{"formula": "t-ZrO2 (100) slab in vacuum (P42/nmc, 8 cation layers)", "case": "indexed with a = 3.6 Å, b = 3.6 Å, c = 5.2 Å, (2×1) surface cell, unpassivated", "xc": "one-shot HSE06 on r²SCAN+rVV10 orbitals and geometries", "remark": "not checked against measurements; the film left that phase as it relaxed, and what it became depends on the search; the k-mesh can miss a band edge", "mean IE of the two faces [eV]": 6.75, "electron affinity averaged over both surfaces [eV]": 1.55, "theoretical E_g (counting any surface states) [eV]": 5.20}
{"formula": "the product complex of the gas-phase reaction RuCp2 + Si(NH2)4 → Ru(NHSi(NH2)3)Cp + CpH", "case": "singlet; second reactant: a molecular model of an amino group; surface modeled: silicon nitride", "xc": "ωB97X-D3(BJ)", "entropy difference ΔS vs. free reactants (298 K, 1 bar) [J/(mol K)]": -162.0, "Ru–N distance for the extra bond between the two reactants [angstrom]": 2.16, "Ru-N Mayer bond order (extra bond between the reactants)": 0.48, "Hirshfeld charge of the first reactant fragment [e]": 0.14}
{"formula": "hydrogen-covered germanium (111) surface", "case": "reaction PH3(g) + H* → PH2* + H2(g) (exchange with a surface group; the two bonds swap partners) at a surface Ge atom, in-plane supercell area 1.25 nm²", "xc": "r²SCAN+rVV10", "remark": "not checked against measurements", "activation energy from the adsorbed state [eV]": 1.98, "ΔE_TS with reactants at infinite separation as reference [eV]": 1.85, "E_b,rev referenced to the adsorbed products [eV]": 2.22, "overall reaction barrier, maximum energy rise from any state to a subsequent state, including product desorption [eV]": 1.98}
{"formula": "NH2NH* → NHNH* + H* on Ni(111)", "xc": "rev-vdW-DF2", "remark": "not checked against measurements", "ΔE_rxn (species adsorbed separately) [eV]": 0.12}
{"formula": "interfacial Mg in the Cu(111)/bcc-Ta(110) coincidence-lattice supercell", "case": "A = 0.78 nm² per solute, coincidence lattice of 14:10 surface meshes, azimuthal rotation 10.2°, Ta strained by 3.1% and -2.7%", "xc": "PBEsol", "remark": "the same calculation in r2SCAN missed its lab check; an idealized interface, with no sites tried inside the Ta; the conductor would break within itself first", "change in ideal work of separation per segregant atom, Rice-Wang thermodynamic model, segregant on the Cu fracture surface (negative if embrittling) [eV]": -0.44}
{"formula": "a-InGaZnO4 model prepared by cooling at 270 K/ps", "case": "O atom (bonded to 3 Ga; 2.78 Å from the defect) at an O vacancy holding one H (charge +1; as H on metal; the missing O was bonded to 1 In, 1 Ga and 2 Zn; nearest metals Ga at 1.9 Å, In at 2.2 Å, Zn at 2.3 Å, Zn at 2.5 Å and Zn at 3.6 Å)", "xc": "r²SCAN", "remark": "such values missed their lab check; a learned potential made the glass; includes a lasting rearrangement of the glass", "¹⁷O QCC (C_Q) [MHz]": 5.05, "η (EFG)": 0.29}
{"formula": "CH2CHCHCH2* → CH2CHCHCH* + H* on Ru(10-15)", "xc": "r²SCAN+rVV10//rev-vdW-DF2", "remark": "the same calculation in rev-vdW-DF2 missed its lab check", "activation barrier relative to the adsorbed reactant [eV]": 0.96, "transition-state energy relative to the gas-phase reactant [eV]": -2.61}
{"formula": "clean Sc2O3(111) surface of the bixbyite phase", "case": "reaction Sc* + HCOOH(g) → Sc(HCOO)* + H* (on O) at a top Sc atom (originally bonded to 5 O), 1.67 nm² slab cell", "xc": "r²SCAN+rVV10", "remark": "not checked against measurements; a state may be metastable", "energy change on ligand uptake [eV]": -2.40}
{"formula": "(2,4-dimethylpentadienyl)(ethylcyclopentadienyl)ruthenium adsorbed on W(110), with half a layer of O in threefold hollows (2×1)", "case": "molecular adsorption, coverage 0.88 nm⁻²", "xc": "vdW-DF2", "remark": "not checked against measurements", "E_ad (negative values indicate attraction to the surface) [eV]": -0.89}
{"formula": "the gas-phase silylation Rh(EtCp)(chd) + SiH4 → Rh(SiH3)(chd) + EtCpH", "case": "EtCpH: 1-ethylcyclopentadiene, chd: 1,3-cyclohexadiene", "xc": "PBE0-D3(BJ)//ωB97X-D3(BJ)", "remark": "not checked against measurements", "ΔH_rxn at 298 K [kJ mol⁻¹]": 190.7}
{"formula": "single Rh atom adsorbed on the pristine β-Si3N4(0001) surface", "case": "no reaction with the surface", "xc": "r²SCAN+rVV10", "remark": "this method missed its lab check; the surface is metastable, as it has a lower form", "E_bind vs. free atom (> 0 if bound) [eV]": 5.04}
{"formula": "electron-impact fragmentation of ZnCl(OAc) gas into the cation Zn(OAc)⁺ and the atomic anion Cl⁻", "xc": "PBE0-D3(BJ)//ωB97X-D3(BJ)", "remark": "not checked against measurements", "thermochemical onset at 0 K [eV]": 8.85}
{"formula": "a 6-atom W cluster on bare β-Mo2N(001)", "xc": "PBEsol", "remark": "the same calculation in r2SCAN+rVV10 missed its lab check; reactions weren't searched for, so a lower one may exist", "ΔE (surface-bond-breaking vs lowest-energy intact configuration) [eV]": -0.42}
{"formula": "reaction AlH3(N(CH3)3)* → AlH3* + N(CH3)3* on Al-terminated θ-CuAl2(001) precovered with 1.1 dmap per nm²", "case": "1.83 nm² cell, dmap: 1-dimethylamino-2-propoxide", "xc": "RPBE//rev-vdW-DF2", "remark": "the surface itself rearranges; no saddle was found on the path", "barrier along the proposed path, relative to the adsorbed reactant [eV]": 0.63, "barrier along the proposed path, relative to the gas-phase reactant [eV]": -0.18}
{"formula": "orthorhombic TiSi", "sg": "Pnma", "case": "antisite Ti on the Si sublattice (Ti_{Si})", "xc": "r²SCAN + defect scattering theory", "remark": "not checked against measurements; only the initial slope, as a whole at.% may add far less; it's magnetic in only some functionals", "isotropic average of the dilute-limit defect resistivity per at.% [μΩ cm per at.%]": 73.0, "a-axis residual resistivity per atomic percent in the dilute limit [μΩ cm per at.%]": 75.1, "b-axis residual resistivity per atomic percent in the dilute limit [μΩ cm per at.%]": 70.7, "c-axis residual resistivity per atomic percent in the dilute limit [μΩ cm per at.%]": 73.4}
{"formula": "hydroxylated m-HfO2(-111), OH_t = 2.3 nm⁻² and OH_br = 2.3 nm⁻² (t = terminal, br = bridging)", "case": "reaction (O)2Hf(NEtMe)2* + H2O → (O)2Hf(NEtMe)(OH)* + HNEtMe (co-reactant's ligand exchange; following O-H* + Hf(NEtMe)4 → O-Hf(NEtMe)3* + HNEtMe and then O-H* + O-Hf(NEtMe)3* → (O)2Hf(NEtMe)2* + HNEtMe; the grafted Hf is bonded to three O of the surface), in-plane supercell area 1.31 nm²", "xc": "HSE06-D3(BJ)//r²SCAN+rVV10", "remark": "r2SCAN+rVV10 missed its lab check on barriers", "activation energy from the adsorbed state [eV]": 0.82, "ΔE_TS with reactants at infinite separation as reference [eV]": -0.45, "E_b,rev referenced to the adsorbed products [eV]": 0.77, "overall reaction barrier, maximum energy rise from any state to a subsequent state, including product desorption [eV]": 1.42}
{"formula": "organosilicate glass (SiCOH) with two methyl groups to three Si (modelled as Si27C18O45H54)", "case": "reaction Si-CH3 + HF → Si-F + CH4 of one molecule with one Si-CH3 bond, at one 1.83 Å bond picked as typical, with the attacked Si bonded to 3 O and 1 C, and the leaving C to 3 H and 1 Si at angles of 110°, 110° and 113° to the bond", "xc": "transition-state theory on r²SCAN+rVV10", "remark": "not checked against measurements; the glass is a bond-switching model; no tunnelling or back reaction", "log₁₀(k_0/s⁻¹) at 900 °C, with the zero-point term absorbed into the prefactor k_0": 12.5}
{"formula": "cation-deficient wurtzite Zn0.67Mg0.33O with 2.08% of cation sites vacant to compensate Y on 4.17% of cation sites", "case": "stress-free, one Zn29Mg16Y2O48 SQS, homogeneous ferroelectric reversal along the path through the layered-hexagonal nonpolar reference", "xc": "r²SCAN+rVV10", "remark": "this method missed its lab check; real films switch at far lower fields", "E_c,int from the path's maximum slope, forward direction [MV/cm]": 8.0, "intrinsic coercive field from the maximum slope of the switching path, backward [MV/cm]": 7.2}
{"formula": "the gas-phase reaction ZrCl3(OSiH3) → ZrCl2(OSiH3) + Cl", "xc": "r²SCAN-D4//PBE0-D3(BJ)", "remark": "not checked against measurements", "reaction enthalpy for bond cleavage at 298 K [kJ mol⁻¹]": 488.5}
{"formula": "geminal-silanol-terminated α-quartz SiO2(0001) (9.7 OH nm⁻²)", "case": "etch step (*O)2Si(OH)2 + H2O(g) + H2O(g) → (*O)Si(OH)3 + *OH + H2O(g) (H2O breaking the Si-O back bond, with a second H2O as the proton's relay), A_cell = 1.44 nm²", "xc": "r²SCAN+rVV10", "theoretical pre-reaction bandgap of the thin slab with surface states [eV]": 6.46, "theoretical band gap E_g of the thin slab after reaction (surface states included, any gas-phase product removed) [eV]": 6.36}
{"formula": "Si substituting for Ir at the Σ5 (310)[001] symmetric tilt grain boundary in IrAl with the CsCl structure", "case": "ground-state solute position, one solute per 0.85 nm² of boundary", "xc": "r²SCAN", "shortest Si-Ir distance from the solute [angstrom]": 2.30, "shortest Si-Al distance from the solute [angstrom]": 2.43, "atoms-in-molecules (AIM) charge of the Si solute atom [e]": 1.04, "Voronoi volume of the Si solute [Å³]": 14.0}
{"formula": "free-standing (001) slab of monoclinic (P21/c) Hf0.5Zr0.5O2 with 4 cation layers", "case": "alternating Hf and Zr planes, 2 H2O adsorbed per 27 Å² cell on each surface", "xc": "LDA on r²SCAN+rVV10 geometries", "remark": "not checked against measurements; sensitive to the arrangement of H", "vacuum-level difference ΔE_vac between the two sides (absolute value) [eV]": 0.16}
{"formula": "one Sn atom on substrate-free monolayer 1H-WSe2 with one vacant W site", "xc": "RPBE on r²SCAN+rVV10 geometries", "remark": "the same calculation in r2SCAN+rVV10 missed its lab check", "binding strength at the deepest site, measured from the isolated atom (positive if bound) [eV]": 3.43, "transition-state energy for penetration relative to the free atom [eV]": -1.55, "most favorable site energy, adatom on the perfect sheet as reference [eV]": -2.97, "energy of the penetration transition state referenced to the adatom on the pristine sheet [eV]": -1.09}
{"formula": "the reaction Rh(cyclo[CCHCHCHCH])(C2H4)2* → Rh(C2H4)2* + cyclo[CCHCHCHCH]* on Al/Rh-terminated RhAl(110)", "xc": "RPBE//rev-vdW-DF2", "activation barrier relative to the adsorbed reactant [eV]": 0.19}